MnAg4Sn [R3m] by r²SCAN → net magnetic moment 0.00 μB per atom
Au₂Co₃Mn₂NNi [Fmm2], biaxial ε_∥ = -1.5%, (001) plane by r²SCAN → net magnetic moment 1.41 μB per atom